r2SCAN-D4/SMD//B3LYP-D4 run on aqueous cleavage of the Si-O bond of Si(OH)-O at a corner of the prism Si6O9, on the edge between its two triangles, whose other corners bear H (a cluster model of SiO2) by water (helped by H3PO4), 3 further explicit waters, etchant at 1 mol/L, associative path (remark: this method missed its lab check) finished: overall free-energy barrier ΔG‡ (25 °C, largest climb from the reactants or any earlier minimum) = 85.8 kJ/mol, base-10 logarithm of the per-bond Eyring rate in s⁻¹ at 25 °C and an etchant concentration of 1 mol L⁻¹ = -2.2